Within DFT-HSE06, Ga2SiGeTe2 [Cm] (remark: doubtful: it includes the strain energy of another functional's geometry) is found to have an enthalpy of mixing ΔH_mix from the R-3m end members GaGeTe and GaSiTe of 2.088 meV per atom.

Ga4Si3GeTe4 [Cm] was studied in optB86b-vdW (remark: doubtful: it includes the strain energy of another functional's geometry), where its enthalpy of mixing ΔH_mix from the R-3m end members GaGeTe and GaSiTe equals 2.443 meV per atom.